Computed values

silicon, In(Si)-Ni(i), net spin 1 μB at charge 0 and 0 μB at charge -1, in a metastable form at charge 0 | HISS | mass-weighted displacement ΔQ between the charge states (0/-1) 6.56 amu^½ Å | largest displacement of an atom between the charge states (0/-1) 0.79 Å
beta-silicon nitride [#176], Hf(Si)-Mg(Si), net spin 0 μB at charge 0 and 1 μB at charge -1 | r2SCAN | mass-weighted displacement ΔQ between the charge states (0/-1) 4.34 amu^½ Å | largest displacement of an atom between the charge states (0/-1) 0.85 Å
alpha-Al2O3 [R-3c], Tc on Al's site, net spin 2 μB at charge +2 and 3 μB at charge +1 | DD-r2SCAN | mass-weighted displacement ΔQ between the charge states (+2/+1) 1.13 amu^½ Å | largest displacement of an atom between the charge states (+2/+1) 0.13 Å
carbon [#227], Be(C)-O(C), net spin 1 μB at charge -1 and 0 μB at charge -2 | HSE06 | mass-weighted displacement ΔQ between the charge states (-1/-2) 0.62 amu^½ Å | largest displacement of an atom between the charge states (-1/-2) 0.14 Å
an In vacancy near the interface of pseudomorphic In0.5Ga0.5As on InP(001), 8.1 Å into the In0.5Ga0.5As from interface 1, at a site bonded to 4 As | HSE06 (remark: one site in one model; the defect moves or rebonds away from this site; not converged with the cell's size; this method missed its lab check; includes rebonding) | mass-weighted displacement ΔQ between the charge states (+3/+1) 17.6 amu^½ Å
gallium phosphide, P(i) center, net spin 1 μB at charge 0 and 0 μB at charge -1 | r2SCAN | mass-weighted displacement ΔQ between the charge states (0/-1) 6.89 amu^½ Å | largest displacement of an atom between the charge states (0/-1) 0.45 Å
bixbyite indium oxide [#206], Ca(In) center, on the In site with 6 O neighbours at a mean 2.18 Å, net spin 1 μB at charge 0 and 0 μB at charge -1 | DD-r2SCAN (remark: the same atoms are lower as another defect) | mass-weighted displacement ΔQ between the charge states (0/-1) 3.38 amu^½ Å | largest displacement of an atom between the charge states (0/-1) 0.26 Å
gallium arsenide, Au(Ga) center, net spin 3 μB at charge +1 and 2 μB at charge 0 | HSE06 (remark: the spin is unsure; one charge would lose its carrier to a band) | mass-weighted displacement ΔQ between the charge states (+1/0) 2.94 amu^½ Å | largest displacement of an atom between the charge states (+1/0) 0.12 Å
monoclinic zirconia, N(i) center, net spin 0 μB at charge -1 and 1 μB at charge -2 | HSE06 (remark: one charge is never the lowest (negative U)) | mass-weighted displacement ΔQ between the charge states (-1/-2) 7.21 amu^½ Å | largest displacement of an atom between the charge states (-1/-2) 1.21 Å
rutile titanium dioxide, Cu(Ti) center, net spin 2 μB at charge -1 and 1 μB at charge -2 | HSE06 (remark: depends on the cell's size) | mass-weighted displacement ΔQ between the charge states (-1/-2) 3.69 amu^½ Å | largest displacement of an atom between the charge states (-1/-2) 0.16 Å
tetragonal strontium titanate, Ag(Ti) center, net spin 0 μB at charge +1 and 1 μB at charge 0 | HSE06 (remark: the same atoms are lower as another defect; one charge is never the lowest (negative U); depends on the cell's size; may include a distortion of the host itself) | mass-weighted displacement ΔQ between the charge states (+1/0) 1.92 amu^½ Å | largest displacement of an atom between the charge states (+1/0) 0.15 Å
monoclinic hafnium oxide [#14], Ni(i) center, net spin 0 μB at charge 0 and 1 μB at charge -1 | DD-r2SCAN (remark: one charge is never the lowest (negative U)) | mass-weighted displacement ΔQ between the charge states (0/-1) 2.60 amu^½ Å | largest displacement of an atom between the charge states (0/-1) 0.19 Å
alpha-quartz silica, B(i) center, net spin 1 μB at charge +2 and 0 μB at charge +1, in a metastable form at charge +2 | HSE06 (remark: one charge is never the lowest (negative U)) | mass-weighted displacement ΔQ between the charge states (+2/+1) 3.78 amu^½ Å | largest displacement of an atom between the charge states (+2/+1) 0.33 Å
4H-silicon carbide, F(C)-V(C), on the quasi-cubic site of C and the quasi-cubic site of C, net spin 1 μB at charge +2 and 0 μB at charge +1, in a metastable form at charge +1 | r2SCAN | mass-weighted displacement ΔQ between the charge states (+2/+1) 1.21 amu^½ Å | largest displacement of an atom between the charge states (+2/+1) 0.18 Å
α-quartz GeO2 [P3121], N on O's site, net spin 1 μB at charge 0 and 0 μB at charge -1 | HSE06 | mass-weighted displacement ΔQ between the charge states (0/-1) 2.64 amu^½ Å | largest displacement of an atom between the charge states (0/-1) 0.17 Å
HZO [#7], C(O)-H(i), on the O site with 2 Hf + 2 Zr neighbours at a mean 2.19 Å, net spin 1 μB at charge 0 and 0 μB at charge -1, in a metastable form at charge 0 | HISS (remark: one charge is never the lowest (negative U)) | mass-weighted displacement ΔQ between the charge states (0/-1) 2.72 amu^½ Å | largest displacement of an atom between the charge states (0/-1) 0.23 Å
monoclinic gallium oxide, Se(O) center, on the O site with 3 Ga neighbours at a mean 1.91 Å, net spin 1 μB at charge +1 and 0 μB at charge 0 | HISS (remark: one charge is never the lowest (negative U)) | mass-weighted displacement ΔQ between the charge states (+1/0) 3.26 amu^½ Å | largest displacement of an atom between the charge states (+1/0) 0.24 Å
a Ga vacancy near the interface of SiO2 on GaN(1-100), 0.6 Å into the GaN from interface 2, at a site bonded to 3 N + 1 O | HSE06 (remark: one site in one model; includes a wider rearrangement of the stack; not converged with the cell's size; this method missed its lab check; includes rebonding) | mass-weighted displacement ΔQ between the charge states (0/-3) 25.3 amu^½ Å
a C vacancy near the interface of SiO2 on the polar faces of 4H-SiC (model 3), 5.8 Å into the 4H-SiC from interface 2, the C face, (000-1), of 4H-SiC against SiO2, at a site bonded to 4 Si | HSE06 (remark: one site in one model; this method missed its lab check; includes rebonding) | mass-weighted displacement ΔQ between the charge states (0/-2) 5.0 amu^½ Å
h-BN [P63/mmc], B on N's site, net spin 1 μB at charge +1 and 0 μB at charge 0 | HISS | mass-weighted displacement ΔQ between the charge states (+1/0) 9.56 amu^½ Å | largest displacement of an atom between the charge states (+1/0) 1.05 Å
wurtzite GaN [P63mc], Cd on Ga's site next to Zn on Ga's site, net spin 1 μB at charge -1 and 0 μB at charge -2, in a metastable form at charge -2 | HSE06 (remark: the pair isn't bound at some charges) | mass-weighted displacement ΔQ between the charge states (-1/-2) 1.31 amu^½ Å | largest displacement of an atom between the charge states (-1/-2) 0.07 Å
interstitial F near the interface of amorphous Al2O3 on amorphous InGaZnO4, 6.3 Å into the amorphous InGaZnO4 from interface 2, bonded to 2 In at charge +1, bonded to 2 In + 1 Zn at charge -1 | HSE06 (remark: one site in one model; a metastable level; involves a charge at which the stack's own anions bond to each other; this method missed its lab check; includes rebonding) | mass-weighted displacement ΔQ between the charge states (+1/0) 6.3 amu^½ Å
zinc blende SiGe, P(Ge)-V(Si), an ordered alloy, net spin 0 μB at charge +1 and 1 μB at charge 0 | r2SCAN (remark: one charge would lose its carrier to a band) | mass-weighted displacement ΔQ between the charge states (+1/0) 3.09 amu^½ Å | largest displacement of an atom between the charge states (+1/0) 0.19 Å
magnesium oxide, Co(Mg) center, net spin 2 μB at charge +1 and 3 μB at charge 0, in a metastable form at charge +1 | DD-r2SCAN (remark: a lower electronic state was found) | mass-weighted displacement ΔQ between the charge states (+1/0) 1.54 amu^½ Å | largest displacement of an atom between the charge states (+1/0) 0.17 Å